A Bi dopant on a Te site (site 2 of 4) in BaCu6SeTe6 in P2 (substituted fraction x = 1/12) was studied in DFT-HSE06, where its calculated HOMO-LUMO gap equals 0.000 eV.
KFeFCl2 in P4/mmm was studied in PBE0, where its calculated HOMO-LUMO gap equals 4.919 eV and its maximum local spin moment equals 3.507 Bohr magnetons.
A Si dopant on a Sb site (site 3 of 4) in In5Ga2Sb7 in I-4m2 (substituted fraction x = 1/14) was studied in DFT-r2SCAN, where its calculated HOMO-LUMO gap equals 0.000 eV.
Within TASK, a Be dopant on a Si site (site 4 of 8) in 24R-silicon carbide (12.5% Be doping) is found to have a calculated HOMO-LUMO gap of 0.000 eV.
Within PBE0, an Au dopant on a Pd site in SrPdF5 in C2/c (25% Au doping) is found to have a calculated HOMO-LUMO gap of 1.753 eV.
Within HSE12s, a neutral Ti antisite on the Pt site in Ti2Pt2InSb in I-42d (24 atoms/cell) (remark: doubtful: the moment doesn't fit the electron count, so bands are partly filled on this k-mesh) is found to have a calculated HOMO-LUMO gap of 0.000 eV, a total spin magnetic moment of the cell of 4.25 Bohr magnetons and a maximum local spin moment of 1.260 Bohr magnetons.
Within r2SCAN-L, a S dopant on an As site (next to 3 Ga and 1 In) in ordered In0.5Ga0.5As in Pmm2 (substituted fraction x = 1/12) is found to have a calculated HOMO-LUMO gap of 0.000 eV.
Within DFT-HSE06, a neutral P vacancy defect (site 3 of 4) in ordered InP0.5As0.5 in P3m1 (48 atoms/cell) is found to have a calculated HOMO-LUMO gap of 0.000 eV and a maximum local spin moment of 0.110 Bohr magnetons.
A neutral Xe interstitial in La6P3As2Bi in C2/m (36 atoms/cell) was studied in GAM, where its calculated HOMO-LUMO gap equals 0.000 eV.
A Hf dopant on a Ni site in trirutile-type nickel tantalate (substituted fraction x = 1/4) was studied in DFT-PBEsol (remark: doubtful: two programs disagree under PBEsol), where its calculated HOMO-LUMO gap equals 0.000 eV.
A neutral Ga antisite on the As site in ordered GaP0.5As0.5 in P-4m2 (32 atoms/cell) was studied in DFT-PBEsol, where its calculated HOMO-LUMO gap equals 0.000 eV.
Sb substituting for Zn in BaZnSe2 in P42/m (1 in 8) was studied in DFT-PBEsol, where its calculated HOMO-LUMO gap equals 0.239 eV.
A neutral O vacancy defect (site 1 of 6) in In2CrMnO6 in P1 (30 atoms/cell) was studied in r2SCAN+rVV10, where its calculated HOMO-LUMO gap equals 0.129 eV.
A Si dopant on an As site (site 3 of 3) in In6AlPAs6 in Imm2 (substituted fraction x = 1/12) was studied in DFT-HSE06, where its calculated HOMO-LUMO gap equals 0.000 eV.
A neutral Ge vacancy defect (next to 2 Ge and 2 Si) in ordered Ge0.6Si0.4 in I4_1/amd (30 atoms/cell) was studied in rSCAN (remark: doubtful: a label or description may not fit the structure that was computed), where its calculated HOMO-LUMO gap equals 0.000 eV.
Within optB86b-vdW, Sc substituting for Mg in MgB4 in Pnma (1 in 8) is found to have a calculated HOMO-LUMO gap of 0.000 eV.
Within GAM, a Bi dopant on a Se site (next to 4 Cd) in ordered Cd0.875Hg0.125S0.75Se0.25 in P3m1 (substituted fraction x = 1/6) (remark: doubtful: the moment doesn't fit the electron count, so bands are partly filled on this k-mesh) is found to have a calculated HOMO-LUMO gap of 0.000 eV.
Within GFN1-xTB (tight binding), Al substituting for Ge (site 3 of 4) in SnGe4Si7 in Cm (1 in 12) is found to have a calculated HOMO-LUMO gap of 0.000 eV.
Within DFT-HSE06, Ge3Sb2Se2Te4 in Cm is found to have a calculated HOMO-LUMO gap of 0.192 eV.
Within DFT-PBEsol, a neutral Cl vacancy defect in vacancy-ordered double perovskite cesium tellurium chloride in Fm-3m (36 atoms/cell) is found to have a calculated HOMO-LUMO gap of 0.520 eV.
KTlTe5 in Cm was studied in DFT-PBEsol, where its calculated HOMO-LUMO gap equals 0.000 eV.
Within DFT (LDA), a neutral Sb vacancy defect (site 4 of 4) in ordered InP0.125As0.375Sb0.5 in Pm (32 atoms/cell) is found to have a calculated HOMO-LUMO gap of 0.000 eV.
A Cu dopant on a Mg site in Mg2InSbN4 in Pmn2_1 (substituted fraction x = 1/8) was studied in PBEsol+D3, where its calculated HOMO-LUMO gap equals 0.000 eV.
Within DFT (LDA), a neutral Ga vacancy defect (site 6 of 6) in Ga6AlAs6Sb in R3m (42 atoms/cell) is found to have a calculated HOMO-LUMO gap of 0.000 eV.